First-principles data

1. Cu1 La2 O6 Sc1 (space group P2<sub>1</sub>/c): r²SCAN+U net moment 0.00 μB per atom
2. Ga2 Ge2 O7 (space group P2/m): DFT-r2SCAN net moment 0.00 μB per atom
3. I1 Te2 W1 (space group Pmmn): r²SCAN+rVV10 net moment 0.00 μB per atom
4. Ba2 N2 O1 Zr1 (space group P4/nmm): B3LYP net moment 0.00 μB per atom
5. KAl3SnP4 (space group P63mc): r²SCAN+rVV10 net moment 0.00 μB per atom
6. KBa2SnBiH2(CN2) (space group P3m1): r²SCAN+rVV10 net moment 0.00 μB per atom
7. N12 Sc7 Ti4 (space group C2/m): DFT-r2SCAN net moment 0.00 μB per atom
8. Ge1 Ni2 Sb1 (space group P-6m2): DFT-PBEsol net moment 0.00 μB per atom
9. B4 Ca1 (space group Pnma): r²SCANh net moment 0.00 μB per atom
10. C4 O1 Sc1 Ti4 (space group P4<sub>2</sub>/m): DFT-r2SCAN net moment 0.00 μB per atom
11. FeZr2(PO4)3 (space group R-3c): r²SCAN+U (remark: the magnetic order is undecided) net moment 0.17 μB per atom
12. CaTi4O8 (space group P-1): r²SCAN+U net moment 0.00 μB per atom
13. Ge1 Sc2 Se4 (space group R-3m): r²SCAN+D4 net moment 0.00 μB per atom
14. C1 Mo2 Os7 (space group P-6m2): DFT-r2SCAN net moment 0.00 μB per atom
15. N6 Sr5 Ti2 (space group C2/c): DFT-HSE06 net moment 0.00 μB per atom
16. N4 Sr1 Y1 Zr2 (space group R-3m): DFT-r2SCAN net moment 0.00 μB per atom
17. Ba4 Ir1 Pt1 (space group R-3m): DFT-r2SCAN net moment 0.00 μB per atom
18. Os3Te2Se4 (space group Pbca): r²SCAN+rVV10 net moment 0.00 μB per atom
19. Ca1 Hg2 (space group P6/mmm): DFT-r2SCAN net moment 0.00 μB per atom
20. Co1 Ni4 Si10 (space group I4/m): DFT-r2SCAN net moment 0.00 μB per atom
21. ZrNbCu (space group P4/nmm): DFT-r2SCAN net moment 0.00 μB per atom
22. Br8 I6 Zr7 (space group R3): DFT-r2SCAN net moment 0.00 μB per atom
23. Sb2 Se1 Sr4 (space group I-42d): r²SCAN+rVV10 net moment 0.00 μB per atom
24. AgRhS2 (space group R3m): r²SCAN+rVV10 net moment 0.00 μB per atom